According to r2SCAN+rVV10, an inhibitor layer of aniline (bound by aniline → C6H6N* + H*) on bare NiSi(010) slab cut from the Pnma cell with b as its shortest edge (1.13 nm² cell) (remark: this method missed its lab check on layers' densities and losses; the slab has a lower form) has a coverage at saturation, defined by site exhaustion or by further molecules gaining over 1.0 eV less than the first of 2.7 molecules per nm².

At the LAK + Landauer transport level, interstitial O at the Σ9 (221)[1-10] symmetric tilt grain boundary in fluorite CoSi2 (0.79 solute atoms per nm²) (remark: the same calculation in r2SCAN missed its lab check on pure metals' clean boundaries; may not be converged) shows an excess specific resistance relative to the clean boundary of -0.1 fΩ m², a resistance–area product (RA) of 1.95 fΩ m², a mean reflection coefficient for electrons of 61.2 % and a ballistic Landauer conductance per unit area of 0.3130 ×10¹⁵ S/m².

At the r2SCAN+rVV10 level, the reaction O-H* + Ru(EtCp)(dmpd) → O-Ru(EtCp)* + Hdmpd (Ru(EtCp)(dmpd) = (2,4-dimethylpentadienyl)(ethylcyclopentadienyl)ruthenium) on OH-covered Cu2O(100) (5.6 bridging OH per nm²), a model for native Cu oxide (1.43 nm² cell) (remark: this method missed its lab check on barriers; the saddle may be that of another motion) shows a transition-state energy referenced to the reactants at infinite separation of 0.00 eV.

At the r2SCAN with semicore states level, an In atom (bonded to 5 O at 2.07 to 2.19 Å) in amorphous multicomponent oxide with In, Ga and Zn cations in a mole ratio of 4:2:3 (defect-free, quenched sample 5) (remark: such values missed their lab check, which had only other elements; a learned potential made the glass) shows a ¹¹⁵In NMR quadrupolar coupling parameter C_Q of 118 MHz.

According to r2SCAN on HSE06 geometries, the vacancy–F complex (VO–FO) in monoclinic hafnium oxide (charge 0, spin 1/2, on the O site with 4 Hf at a mean 2.20 Å and the O site with 3 Hf at a mean 2.08 Å, about C1 symmetry, nucleus: Hf with 6 O at 2.08 to 2.23 Å, 3.28 Å from the atom with the most spin) has a Voronoi spin population of the atom of 0.142 electrons.

At the LAK on r2SCAN geometries level, an In atom (neighbours O at 2.10, 2.17, 2.17, 2.25, 2.28 and 2.38 Å; nearest metal Ga at 3.05 Å; 4.31 Å from the defect) at an O vacancy (charge +1; the missing O was bonded to 1 In and 2 Ga; nearest metals Ga at 1.6 Å, Ga at 2.8 Å, In at 2.8 Å, In at 2.9 Å and Zn at 3.2 Å) in amorphous multicomponent oxide with In, Ga and Zn cations in a mole ratio of 1:2:1 (remark: not checked against measurements; a learned potential made the glass; the isotropic part lacks core polarization; this form is never the stable one in HSE06) shows an isotropic hyperfine interaction with the indium-115 nucleus of 99.0 MHz, a ¹¹⁵In A-tensor principal value (smallest by absolute value) of 98.0 MHz, a second-strongest principal hyperfine coupling to the indium-115 nucleus of 98.0 MHz and a ¹¹⁵In hyperfine interaction along the principal axis of strongest coupling of 101 MHz.

According to PBE0-D3(BJ), gaseous SbCl2(NHMe) has a molecular dipole moment of 3.16 D, an E(HOMO) of -7.47 eV, a computed ε_LUMO − ε_HOMO of 5.90 eV, a ZPVE of 147.8 kJ mol⁻¹, a standard molar entropy at 298 K of 384 J/(mol K) and a harmonic wavenumber of the strongest infrared band of 445 cm⁻¹.

At the r2SCAN+rVV10 level, Si2H6 adsorbed on α-cristobalite SiO2(101) with 2.4 OSiMe3 and 2.4 OH per nm² (coverage 0.61 per nm², intact) (remark: one of several forms of this termination) shows a shortest nonbonded Si···H distance between adsorbate Si and surface H of 2.83 Å, a largest Δr(Si–Si) upon adsorption of 0.005 Å and a maximum adsorption-induced Si–H bond length change of 0.003 Å.

According to rev-vdW-DF2, a substitutional B impurity at a lattice site 2.2 Å beneath the (110) surface of Ta (remark: a host atom moved far off its site) has a B height above the topmost atoms of the clean surface of -2.73 Å, an off-site displacement of B of 0.73 Å, a B–Ta NN distance of 2.27 Å, a net Bader charge of B of -1.18 e and a maximum host-atom displacement Δr_max of 1.20 Å.

At the DFT-PBEsol level, B diffusing interstitially in rock-salt titanium carbide (path: the lowest for long-range travel) (remark: not checked against measurements) shows an E_mig of 1.58 eV, a migration volume (positive if pressure raises the barrier) of 3.1 Å3, a dE_m/dε for in-plane biaxial strain, (001) plane (ε > 0 in tension, min. over orientations) of -196 meV/%, a maximum ∂E_m/∂ε_biax over orientations, (001) plane, tensile strain positive of -25 meV/%, a (∂E_m/∂ε)_min over orientations, uniaxial stress along [100], tension positive of -80 meV/% and a max. dE_m/dε over orientations (uniaxial stress ∥ [100], tensile ε > 0) of 60 meV/%.

At the optB88-vdW//rev-vdW-DF2 level, N(CH3)2* dissociation to CH3NCH2* + H* on Si-terminated PtSi(011) (cell axes ordered b < a < c) (remark: not checked against measurements) shows a reaction energy relative to isolated adsorbed species, without coadsorbate interactions of 0.04 eV.

At the HSE06 on r2SCAN+rVV10 geometries level, planar-constrained hexagonal h-GaN with 16.7% of the cations replaced by Gd (stress-free, one quasi-random Ga40Gd8N48 cell) (remark: not checked against measurements; 4f levels left out) shows a valence band edge relative to the wurtzite VBM, with levels aligned at the anions of 0.67 eV and an E_CBM − E_CBM(wurtzite), aligned at the anions of -0.15 eV.

At the ωB97M-V/SMD//B3LYP-D4 level, the first intermediate in the aqueous cleavage of the Si-Si bond of Si(OH)3-SiH2OH (a cluster model of silicon) by water (3 further explicit waters, in pure water, associative path; at this point: adduct) shows a Wiberg bond index (WBI) for the Si-Si bond to the departing group of 0.83, an IAO charge on the central Si atom of 1.53 e and a net atomic charge of the leaving Si from IAO population analysis of 0.68 e.

According to r2SCAN+rVV10, a P4mm PbTiO3(001) slab between two RuO2-terminated SrRuO3(001) electrodes held at the same potential (17 cation planes thick, ending in PbO, cubic perovskite SrRuO3 strained to fit the film, abrupt single-domain model, with Sr in place of all the outermost cations at its top interface, polarized away from the top interface) (remark: not checked against measurements; a band edge is near the Fermi level in r2SCAN+rVV10, so carriers may spill into the film) has an out-of-plane polarisation P_⊥ (film-centre structure, zero field) of 53.8 μC cm⁻².

At the DFT-r2SCAN level, the asymmetric 61.9° grain boundary (1 -5 5)/(-7 -1 1) (Σ17) in CsCl-type ScAl (remark: not checked against measurements; a lower structure may exist; may depend on the cell's size) shows a specific grain boundary energy of 0.62 J/m2.

According to DFT-r2SCAN, an In atom (bonded to 6 O; 3.23 Å from the defect) at interstitial H (charge -1; as H on metal; nearest metals Zn at 1.6 Å, Zn at 1.7 Å, In at 3.2 Å, In at 3.2 Å and Ga at 3.3 Å) in InGaZnO4 (amorphous) (remark: not checked against measurements; a learned potential made the glass; usually not the lowest form at this charge; without the cell's charged background, about 0.2 eV higher per unit of positive charge; with the core hole its sign may differ) has a ΔE_B(In 1s, initial state) with respect to the pristine-film In average of -0.11 eV and an initial-state ΔBE(In 1s) vs. the same atom without the defect of 0.22 eV.

According to B3LYP-D4/C-PCM, the aqueous cleavage of the Si-N bond of Si(NH2)3-N(CH3)SiH3 (a cluster model of SiCN) by water (helped by H3PO4) (3 further explicit waters, etchant at 1 mol/L, associative path) (remark: this method missed its lab check; probably overstates the barrier, as another protonated group would leave first; rough, as its top isn't a saddle; B3LYP-D4 and ωB97M-V disagree, so the saddle may be misplaced; ωB97M-V's Si-N barriers are far below those from measured etch rates) has a Gibbs free energy rise ΔG (25 °C, between the two barrier-defining points of ωB97M-V) of 47.0 kJ mol⁻¹.

According to a mean-field microkinetic model on optB88-vdW//rev-vdW-DF2 (worse than guessing on published processes), thermal ALD of Ir on Ir(111) from Ir(EtCp)(chd), then O2 (doses: 10 Pa for 2 s then 100 Pa for 10 s, with 5 s purges, chd: 1,3-cyclohexadiene) (remark: this model missed its lab check; the model has no sink for the precursor's carbon, so any that stays limits growth; no growth of Ir, with solid IrO2 favoured; that may be false, as this functional puts deposition too far uphill) has a net growth per cycle of iridium at a deposition temperature of 200 °C of 0.00 atoms/nm².

At the DFT-r2SCAN level, an O atom (bonded to 3 Ga; 2.74 Å from the defect) at interstitial H (charge -1; as H on metal; nearest metals Zn at 1.6 Å, Ga at 2.2 Å, Ga at 2.4 Å, Ga at 2.9 Å and Ga at 3.0 Å) in Ga-Zn-O in the amorphous phase (Ga:Zn at. ratio 1:1) (remark: not checked against measurements; a learned potential made the glass; usually not the lowest form at this charge; without the cell's charged background, about 0.2 eV higher per unit of positive charge; with the core hole its sign may differ) shows a ΔE_B(O 1s, initial state) with respect to the pristine-film O average of 0.58 eV and an initial-state ΔBE(O 1s) vs. the same atom without the defect of -0.08 eV.

At the r2SCAN+rVV10 level, the etch step (*Si)2SiF2 + H2O2(g) → (*Si)SiF2(OH) + *Si(OH) (H2O2 breaking the Si-Si back bond; once the site has reacted with 1 HF) on Si(100)-(2×1):H with one H on each dimer atom (1.18 nm² cell) shows a ZPVE correction to ΔE_rxn (product relative to separated reactants) of 0.08 eV.

According to B3LYP-D4/C-PCM, the second transition state in the aqueous cleavage of the Si-Si bond of Si(OH)3-SiH3 (a cluster model of silicon) by F⁻ (2 further explicit waters, etchant at 1 mol/L, associative path; at this point: Si-Si breaks) has an interatomic distance r(Si-Si) for the bond to the departing group of 3.020 Å and a magnitude of the unstable-mode frequency of 138 cm⁻¹.

At the harmonic transition-state theory on RPBE//rev-vdW-DF2 level, SiClF* → SiCl* + F* on the Si-terminated tetragonal MoSi2(112) surface (remark: the surface itself rearranges; the saddle has no imaginary mode on a rigid slab) shows a 300 °C reverse rate constant per site at unit coverages, log10(k/s⁻¹) of 2.6.

At the r2SCAN (VASP) level, As_P at the (110) APB in gallium phosphide in #216 (after sliding sideways from the ideal structure, charge 0) (remark: not checked against measurements; the reference site may not be converged) shows an E_seg at the site nearest the fault plane, negative for binding of 0.021 eV and a minimum segregation energy among sites near the fault, negative if attractive of -0.008 eV.

At the optB88-vdW//rev-vdW-DF2 level, Al(C2H5)2(acac) adsorbed on Al-terminated θ-CuAl2(001) (acac: acetylacetonate) (remark: the same calculation in rev-vdW-DF2 missed its lab check on binding energies) shows a free energy of adsorption with harmonic vibrational contributions at 200 °C and 10 Pa of -0.63 eV, a free energy of adsorption with harmonic vibrational contributions at 300 °C and 10 Pa of -0.29 eV and a free energy of adsorption with harmonic vibrational contributions at 400 °C and 10 Pa of 0.04 eV.